First-principles data

Calculations on ordered K0.5Na0.5Mg0.25Zn0.75P (Fmm2) (+1% [100] uniaxial strain) with HSE06 yield a lowest zone-centre optic mode frequency (negative when imaginary) of 93.51 1/cm.

With SevenNet-l3i5 (machine-learned potential), we obtain for SrPdCd (P-6m2) a volume per atom of 26.7 Å^3/atom.